ordered InSi0.25Ge0.75P [No. 8] | hybrid DFT (HSE06) | theoretical band gap 0.92 eV
CaMgN4Sr2Zn2 [No. 38] | hybrid DFT (HSE06) | volume 16.9 Å³ per atom
MnFe2Al3 [Cmmm] | DFT (PBEsol) | density of states within about 0.4 eV of the Fermi level 0.946 states/eV per atom | spin polarisation near the Fermi level 15.62 % | highest zone-centre vibration of the computed cell 404.3 cm⁻¹ | largest spin moment on one atom 1.913 μB
Ga2NSc6 [No. 225], ε_biax = -0.5% in the (001) plane | DFT (r2SCAN) | resistivity from phonons at 300 K (in the basal plane) 73.96 μΩ cm | resistivity from phonons at 300 K (along c) 74.27 μΩ cm | electron-phonon coupling constant λ 0.457 | electrons' mean free path at 300 K 2.823 nm